First-principles data

the reaction Ir(C2H4)2(Cp)* → Ir(cyclo[CCHCHCHCH])(C2H4)2* + H* on Ir(111) precovered with 1.9 (Cp) per nm², 1.61 nm² cell
functional: rev-vdW-DF2
remark: this method missed its lab check on clean surfaces' barriers; the layer has a lower arrangement that the search missed; the barrier may be too high, as the path starts above the reactants' lowest state
forward barrier E_a,fwd, referenced to the adsorbed reactant: 0.42 eV

AlH(CH₃)₂* dissociation to Al(CH₃)₂* and H* on the Al/Co-terminated CoAl(110) surface at a preadsorbed Al coverage of 14.3 nm⁻², simulation cell of 0.91 nm² in the surface plane
functional: r2SCAN+rVV10//rev-vdW-DF2
remark: the same calculation in rev-vdW-DF2 missed its lab check on clean surfaces' barriers; it may split as it lands; the slab's lower magnetic state isn't used
forward barrier E_a,fwd, referenced to the adsorbed reactant: 0.24 eV

the reaction COH* → OH* + C* on Hf/N-terminated HfN(100)
functional: optB88-vdW//rev-vdW-DF2
remark: the same calculation in rev-vdW-DF2 missed its lab check
forward barrier E_a,fwd, referenced to the adsorbed reactant: 0.04 eV

Mo(CH₂CHCH₂)(CO)₂* → Mo(CH₂CHCH₂)(CO)* + CO* on Mo(111)
functional: rev-vdW-DF2
remark: this method missed its lab check
forward barrier E_a,fwd, referenced to the adsorbed reactant: 0.10 eV

reaction RuCl2(CO)3* → RuCl2(CO)2* + CO* on Ru/Si-terminated CsCl-type RuSi(110) precovered with 6.2 CH3 per nm², simulation cell of 0.97 nm² in the surface plane
functional: RPBE//rev-vdW-DF2
remark: the surface itself rearranges; the layer rearranges into a higher form than its reference, and a lower one may exist; an adsorbed state may be short-lived; the reactant is unbound in this method, so this means little
forward barrier E_a,fwd, referenced to the adsorbed reactant: 0.61 eV

reaction Pt(Cp)* → Pt* + (Cp)* on Pt(111)
functional: optB88-vdW//rev-vdW-DF2
remark: the same calculation in rev-vdW-DF2 missed its lab check
forward barrier E_a,fwd, referenced to the adsorbed reactant: 0.61 eV

the reaction SiCl2N(C(CH3)(NCH(CH3)2))(CH(CH3)2)* → SiClN(C(CH3)(NCH(CH3)2))(CH(CH3)2)* + Cl* on Ni/Si-terminated NiSi(010) (axes b < a < c)
functional: optB88-vdW//rev-vdW-DF2
remark: the same calculation in rev-vdW-DF2 missed its lab check
forward barrier E_a,fwd, referenced to the adsorbed reactant: 0.21 eV

NH₃(ads) → NH₂(ads) + H(ads) on Ru(0001) at a CO precoverage of 9.8 nm⁻², simulation cell of 1.02 nm² in the surface plane
functional: RPBE//rev-vdW-DF2
forward barrier E_a,fwd, referenced to the adsorbed reactant: 1.82 eV
reverse reaction barrier with respect to separately adsorbed products: 1.22 eV
change in apparent activation energy relative to the clean surface, both measured from the gas phase: 0.31 eV

NH₂* → NH* + H*, Al/Cu-terminated η2-CuAl(001), axes b < c < a
functional: optB88-vdW//rev-vdW-DF2
remark: the same calculation in rev-vdW-DF2 missed its lab check
forward barrier E_a,fwd, referenced to the adsorbed reactant: 1.53 eV

reaction Ni(CH2CHCH2)(Cp)* → Ni(CH2CHCH)(Cp)* + H* on Al-terminated Ni2Al3(10-11)
functional: RPBE//rev-vdW-DF2
remark: the barrier may be too low, as DFT didn't follow the whole path
forward barrier E_a,fwd, referenced to the adsorbed reactant: 0.62 eV
E_a,app (from the gas-phase reactant): 0.24 eV

surface reaction BHN(C(CH₃)(NCH₃))(CH₃)(ads) → Me-amd(ads) + BH(ads) on Co(0001), Me-amd: N,N'-dimethylacetamidinate
functional: r2SCAN+rVV10//rev-vdW-DF2
remark: the same calculation in rev-vdW-DF2 missed its lab check
forward barrier E_a,fwd, referenced to the adsorbed reactant: 0.73 eV

the reaction Rh(EtCp)(chd)* → Rh(chd)* + (EtCp)* on Rh(111) precovered with 7.6 CO per nm², 1.57 nm² cell, chd: 1,3-cyclohexadiene
functional: optB88-vdW//rev-vdW-DF2
remark: the same calculation in rev-vdW-DF2 missed its lab check on clean surfaces' barriers; a lower path may have been missed; DFT didn't follow the whole path
forward barrier E_a,fwd, referenced to the adsorbed reactant: 0.36 eV